DFT results

r²SCAN+D3(BJ) run on V₂MoSi (Ama2) finished: DOS within ~0.2 eV of EF = 0.699 states/eV per atom